compound; symmetry; system; functional; remark; result
tetragonal Mg₄Sc₆HfZr; No. 139; biaxially strained by -2% in the (001) plane; HSE; doubtful; E(ε) − E(0) 3.531 meV per atom
tetragonal MnFe₅Co₂; No. 139; -; MEAM (force field); -; "Voigt–Reuss–Hill shear modulus 76.68 GPa; polycrystalline Young's modulus (Hill) 203.2 GPa; C11 233.1 GPa; C12 179.1 GPa; C13 169.1 GPa; C33 243.0 GPa"
monoclinic Co₃Pt₇; No. 12; -; GGA-PBEsol; -; net magnetic moment μ 0.8 Bohr magnetons per atom
triclinic C₁₀H₄Cl₂N₂S; No. 2; P = 1.5 GPa; mTASK; doubtful; m_e* 2.42 m₀
rhombohedral Rb₃VSeTe₃; No. 160; lattice fixed to that of Rb₃NbSeTe₃; GGA-PBEsol; -; m_e* 1.10 m₀
rhombohedral Mo₃Ru₃Ga₂; No. 160; biaxially strained by +2% in the (0001) plane; PET-MAD-S 1.6 (machine-learned potential); -; "E(ε) − E(0) 13.82 meV per atom; average in-plane stress (tensile positive) 7.624 GPa"
V3Cr2Al; P4/mmm; -; r²SCAN; -; density of electronic states g(E) within roughly 0.2 eV on either side of the Fermi level 0.699 states/eV per atom
orthorhombic BaPbTi₂O₆; No. 38; uniaxially strained by +1.6% along [010]; r²SCAN; -; "longest O–neighbour distance in the first coordination sphere 1.987 Å; mean transverse normal strain -0.204 %"
FeCo4Ni8; C2/m; -; MEAM (force field); -; lowest ω_opt(Γ) (< 0 if imaginary) 93.87 1/cm
monoclinic Ni₂GaSnAl; No. 11; -; HISS; -; computed band gap 0.0 eV
tetragonal Sc₂CoAl₄Ge₂; No. 139; biaxially strained by -2.4% in the (100) plane; PET-OMat-S (machine-learned potential); -; "E(ε) − E(0) 13.61 meV per atom; average in-plane stress (tensile positive) -5.547 GPa"
tetragonal Ga₂PtNiN; No. 123; P = 10 GPa; TM; -; density of electronic states g(E) within roughly 0.2 eV on either side of the Fermi level 0.363 states/eV per atom